Calculated properties

compound & space group & functional & 400–700 nm absorption cross section per volume of a sphere in water in the small-particle limit [μm²/μm³] & 700–1350 nm absorption cross section per volume of a sphere in water in the small-particle limit [μm²/μm³] \\
\hline
Al5Co4Si & C2/m, no. 12 & r²SCAN & 24 & 6.6 \\
Pt3Ti5O & P63/mcm, no. 193 & r²SCAN & 11 & 4.5 \\
AlAuZr2 & I4/mmm, no. 139 & r²SCAN & 17 & 6.9 \\
InZr2YN & P4/mmm, no. 123 & r²SCAN & 13 & 5.1 \\
Sc2Pd2Ga3 & C2/m & r²SCAN & 21 & 5.1 \\
Sc2ZrSi2 & P4/mbm & r²SCAN & 16 & 8.2 \\
ZnAuMg2 & P21/m, no. 11 & r²SCAN & 13 & 2.7 \\
Sn4Mg4Sr3 & Immm, no. 71 & r²SCAN & 8.6 & 1.4 \\
Al10Ru2Pr & Cmcm, no. 63 & r²SCAN & 9.6 & 3.3 \\
Cu2YSb2 & Cmcm, no. 63 & r²SCAN & 14 & 6.4 \\
Pt5Ta3 & P4/mmm, no. 123 & r²SCAN & 6.5 & 5.4 \\
Cu6Y2Ca & P6/mmm, no. 191 & r²SCAN & 26 & 4.4 \\
Pt2Sc2La2O & I4/mmm, no. 139 & r²SCAN & 23 & 7.4 \\
PdLaCaSi2 & C2/m, no. 12 & r²SCAN & 19 & 6.9 \\
Bi2InAgBa & I-4m2, no. 119 & r²SCAN+rVV10 & 10 & 3.2 \\
Co2CaSiB & I4mm, no. 107 & r²SCAN & 17 & 8.1 \\
GaZnPtSr & R3m, no. 160 & r²SCAN & 38 & 5.3 \\
Pd12W & Im-3, no. 204 & r²SCAN & 12 & 4.6 \\
Ni7Sn2GeAs2 & I4/mmm & r²SCAN & 17 & 3.5 \\
CuSc2Si3 & Fmmm, no. 69 & r²SCAN & 14 & 4.7 \\
SnMg2LaSi & I4mm, no. 107 & r²SCAN & 15 & 5.7 \\
Ti3CSbN & P-3m1, no. 164 & r²SCAN & 20 & 4.4 \\
ZnAg3La2 & Pmm2, no. 25 & r²SCAN & 34 & 3.7 \\
ZnY4Te3 & Cmmm, no. 65 & r²SCAN+rVV10 & 19 & 11 \\